Calculated properties

Formula; Space group; Functional; Result
TiZr2HfO; P4/mmm; DFT-r2SCAN; "average Bader volume of Hf 24.4 Å^3; average Bader volume of Zr 18.5 Å^3; average Bader volume of Ti 15.2 Å^3; average Bader volume of O 10.3 Å^3"
Sc3S2; R-3c; DFT-r2SCAN; "average Bader volume of Sc 15.1 Å^3; average Bader volume of S 27.1 Å^3"
C30H22Br8Cd2N4O12; P-1; r²SCAN+rVV10; "average Bader volume of N 12.5 Å^3; average Bader volume of H 4.6 Å^3; average Bader volume of Cd 15.2 Å^3; average Bader volume of C 9.1 Å^3; average Bader volume of O 16.8 Å^3; average Bader volume of Br 33.8 Å^3"
NiOBr; P4/nmm; r²SCAN+U+rVV10; "average Bader volume of Ni 8.7 Å^3; average Bader volume of O 10.7 Å^3; average Bader volume of Br 25.5 Å^3"
PdPtSb4; P21/c; DFT-r2SCAN; "average Bader volume of Pd 19.8 Å^3; average Bader volume of Pt 22.9 Å^3; average Bader volume of Sb 23.9 Å^3"
In3Tm5; P6_3/mcm; DFT-r2SCAN; "average Bader volume of Tm 21.2 Å^3; average Bader volume of In 38.3 Å^3"
Ta7InO19; P-6c2; DFT-r2SCAN; "average Bader volume of In 13.6 Å^3; average Bader volume of Ta 8.9 Å^3; average Bader volume of O 13.1 Å^3"
VZnP2O7; P-1; r²SCAN+U; "average Bader volume of Zn 10.3 Å^3; average Bader volume of V 10.7 Å^3; average Bader volume of P 2.7 Å^3; average Bader volume of O 13.7 Å^3"
AlY4La; P4/mmm; DFT-r2SCAN; "average Bader volume of La 38.7 Å^3; average Bader volume of Y 28.3 Å^3; average Bader volume of Al 34.6 Å^3"
PuInCsSe3; P2_1/m; r²SCAN+rVV10; "average Bader volume of Cs 38.3 Å^3; average Bader volume of In 24.0 Å^3; average Bader volume of Pu 20.9 Å^3; average Bader volume of Se 38.0 Å^3"
Be2CaN2; I4/mcm; DFT-r2SCAN; "average Bader volume of Ca 11.9 Å^3; average Bader volume of Be 1.6 Å^3; average Bader volume of N 18.6 Å^3"
Al8SiO14; Pmc2_1; DFT-r2SCAN; "average Bader volume of Al 3.5 Å^3; average Bader volume of Si 3.0 Å^3; average Bader volume of O 15.4 Å^3"